Simulation summary

When the band of the Hf-Cl stretch of Cl bonded to Hf (one mode per cell) at the reacting site after the step La-O-H* + HfCl4 → La-O-HfCl3* + HCl (earlier: LaCp3 binds at O-H and loses Cp as CpH, then H2O replaces the grafted group's Cp with OH, releasing CpH (twice)) on α-cristobalite SiO₂(101) slab bearing 4.9 single silanols (≡Si-OH) per square nanometer of surface (computational cell 1.6 nm² in area) is calculated with rev-vdW-DF2 (remark: the product may have lower forms), the average bond length for the stretching mode is 2.369 Å.